Computed values

When Cs3K3Br2ClI3 (Cm) is calculated with HSE (remark: doubtful: it includes the strain energy of another functional's geometry), the enthalpy of mixing ΔH_mix from the R3m end members CsKBrI and CsKClI is 0.942 meV atom⁻¹.